Calculated properties

* a-InZnO (In:Zn = 5:1), Zn atom (bonded to 4 O; 2.59 Å from the defect) at interstitial H (charge -1; as H on metal; nearest metals In at 1.9 Å, In at 2.3 Å, Zn at 2.6 Å, Zn at 2.9 Å and In at 3.2 Å): r2SCAN (remark: such values missed their lab check; a learned potential made the glass; usually not the lowest form at this charge) ⁶⁷Zn NQCC (C_Q) 27.5 MHz, electric-field-gradient (EFG) asymmetry η 0.89
* wurtzite AlN with Li on 8.33% of the cation sites and Ti on 16.7% of the cation sites, stress-free, one quasi-random Al36Ti8Li4N48 cell, single domain: LDA (remark: not checked against measurements) second-order elastic constant C11 325 GPa, second-order elastic constant C12 139 GPa, second-order elastic constant C13 122 GPa, second-order elastic constant C33 234 GPa, second-order elastic constant C44 98 GPa
* amorphous SiO2 with 4.1 OH per nm², full inhibitor layer of CF3COOH (bound by CF3COOH + OH* → C2O2F3* + H2O), 1.45 nm² cell, 3.4 molecules per nm²: r2SCAN+rVV10 (remark: one patch of a glass that a learned potential made; the slab has a lower form) maximum opening diameter after the weakest-bound molecule is lost 4.5 angstrom, van der Waals footprint of the molecules as a fraction of the surface area 0.70, maximum opening diameter 3.2 angstrom, average adsorbate height above the surface (to the top atom of each molecule) 2.2 angstrom
* amorphous 1:1:2 indium-gallium-zinc oxide, O atom (bonded to 3 In and 1 Zn; 3.18 Å from the defect) at interstitial H (charge +1; as a hydroxyl; nearest metals Ga at 2.4 Å, Zn at 2.6 Å, Zn at 2.8 Å, Ga at 2.8 Å and In at 3.0 Å): r2SCAN (remark: not checked against measurements; a learned potential made the glass; without the cell's charged background, about 0.2 eV higher per unit of positive charge; with the core hole its sign may differ) initial-state oxygen 1s core-electron binding energy minus its mean value in the film without defects 0.28 eV, change in the atom's initial-state O 1s binding energy on introducing the defect 0.02 eV
* bare amorphous InGaZnO4, In atom (bonded to 3 C, and to O of the surface) of intact adsorbed InEt3, coverage 0.86 per nm²: HSE06 ΔSCF on r2SCAN+rVV10 geometries (remark: its lab check passed, but had no case like this; one small patch, and a learned potential made the glass; its calibration, in a metal, may not carry over; at best metastable, as a reacted form is lower) indium 3d5/2 ionisation energy referred to the adsorbate-free surface's vacuum level after calibration against a single measured line 449.56 eV
* perovskite (SrTiO3)_8 containing 4 substitutional Ba at Sr positions, one quasi-random cell, (001) film clamped to the lattice of LaNiO3, space group P42mc: r2SCAN+rVV10 (remark: not checked against measurements; functionals give different forms of the perovskite cell; for one orientation of the dopants) fractional contribution of oxygen to the valence band edge 0.99, proportion of the conduction band edge derived from titanium states 0.96
* gaseous trifluoroacetylacetone (enol) (Htfac), F atom (bonded to C; one of 3 alike), isolated molecule: r2SCAN on r2SCAN+rVV10 geometries initial-state Bader charge of F (no core hole) -0.66 e, Bader charge of F with the core hole (hole charge included) 0.08 e, highest minus lowest initial-state F 1s core-level shift (CLS) among like atoms 0.10 eV
* amorphous HfSiO4, reaction Si-O + H2 → Si-H + H-O of one molecule with one Si-O bond, at one 1.62 Å bond picked for a low transition state, with the attacked Si bonded to 4 O, and the leaving O to 1 Si and 2 Hf at angles of 98° and 155° to the bond, at the transition state: r2SCAN+rVV10 (remark: a learned potential made the glass; other bonds change too; the attacked bond doesn't fully break) magnitude of the imaginary frequency with all other glass atoms fixed 579 cm-1, r(Si_attacked–O_leaving) 1.65 angstrom, distance between the attacked Si and the attacking H of the molecule 2.30 angstrom, H–H separation between the attacking and transferring atoms of the molecule 1.08 angstrom, distance of the transferred hydrogen atom from the leaving oxygen atom 1.15 angstrom